Crystal  Space group  Method  net magnetic moment μ [Bohr magnetons per atom]
Eu-Pd compound EuPd5  F-43m, no. 216  GGA-PBEsol  1.09